Simulation summary

According to PBE0-D3(BJ)//ωB97X-D3(BJ), gaseous CdCl2 (name: cadmium dichloride) (remark: not checked against measurements; this method's vertical and adiabatic electronic energies are in an impossible order, so at least one is poor) has an adiabatic ionisation energy of 11.09 eV.
At the CCSD(T)//ωB97X-D3(BJ) level, gaseous MnH(CO)4 (name: tetracarbonylhydridomanganese) (remark: not checked against measurements; a large triples correction; a ground state's spin is unsure) shows an adiabatic ionisation energy of 8.32 eV.
According to B2GP-PLYP-D3(BJ)//ωB97X-D3(BJ), gaseous LaCl3(thf) (name: trichloro(tetrahydrofuran)lanthanum) (remark: not checked against measurements) has an adiabatic ionisation energy of 9.46 eV, an adiabatic electron affinity of 0.53 eV and an anion vertical electron detachment energy (VEDE) of 1.10 eV.
At the ωB97M-V//ωB97X-D3(BJ) level, gaseous ScCl(NHtBu) (name: (tert-butylamido)chloroscandium) (remark: not checked against measurements) shows an adiabatic ionisation energy of 5.78 eV.